Calculated properties

We ran RPA@r²SCAN on Ta₃VMn₂Os₂ (I4mm, no. 107) and found that its energy of mixing from Ta2MnOs and V2MnOs in the P4/mmm structure is 8.502 meV/atom.